Simulation summary

(010) MnCO3 surface (P2/c, no. 13), film 14.3 angstroms in thickness / DFT-HSE06 (remark: not the ground state) / surface formation energy 0.73 J/m^2
MgHf3Pt2 (Pmc21) / DFT-PBEsol / E_form -0.76 eV atom⁻¹
CsAsF4 (C2) / HSE06+BSE / binding energy of the first direct exciton 2.175 eV / EX (lowest bright state) 4.089 eV / photon energy at which the absorption coefficient reaches 10 μm⁻¹ 3.973 eV / reflectivity at 589 nm 5.542 % / refractive index n (λ = 589 nm) 1.616
Pb4CdSTe4 (R-3m), (11-20) surface, 6.6 Å film / DFT-r2SCAN / CBM depth below vacuum 4.28 eV
FrRb3Se2 (P-4m2, no. 115), neutral rubidium vacancy defect (site 1 of 3), pure-element reservoirs, 24-atom supercell / DFT-PBEsol / E_f 2.36 eV
stannite Cu2ZnGeS4 (I-42m, no. 121), substitutional indium on the zinc site, substituted fraction x = 1/5 / r2SCAN+rVV10 / substitution energy 1.52 eV
La2Pt4GaAl3 (P-4m2, no. 115), neutral aluminum vacancy defect (5-fold site), 40 atoms/cell / MVS / DOS near EF (about ±0.4 eV) 0.628 states/eV per atom
wolframite-type MgWO4 (P2/c, no. 13), substitutional scandium on the tungsten site, substituted fraction x = 1/4 / GW (G0W0@HSE06) / calculated largest eigenvalue gap in the neighborhood of the Fermi level 2.320 eV / calculated occupied-unoccupied gap 2.102 eV [experiment: undoped MgWO4 (wolframite, P2/c): band gap 4.06 eV (direct, optical absorption)]
In4S5Br, two-dimensional (2D) nanosheet, intermediate defect pair / DFT-PBEsol / cell parameter a 7.916 Å / unit cell dimension b 13.16 Å / distance between the outermost atomic planes 7.431 Å / shortest Br–Br distance 5.041 Å
MoW3S6 (Pm) / DFT-PBEsol / E_form -0.68 eV atom⁻¹
(11-20) LaIrAs2 surface (R-3m, no. 166), film 10.2 angstroms in thickness / optB88-vdW (remark: doubtful: it includes the strain energy of another functional's geometry) / surface formation energy 1.26 J/m^2
V2Ru3Ir3 (P-6m2, no. 187), neutral vanadium on the ruthenium site, pure-element reservoirs, 24-atom supercell / optB88-vdW (remark: doubtful: it includes the strain energy of another functional's geometry) / E_f -0.59 eV
Ta3B2 (P4/mbm), (101) surface, 5.8 Å film / HSE12s / DOS near EF (about ±0.2 eV) 0.395 states/eV per atom
beta-Nb2C (P-31m), Bi substituting for Nb, 1 in 18 / DFT-PBEsol / substitution energy 4.43 eV
In2Al2SSe3 (Pm, no. 6) / HSE06+D3(BJ) / calculated energy gap 1.74 eV
Fe4Pd3Ni (C2/m) / DFT-r2SCAN / cell volume per atom 13.1 Å³ per atom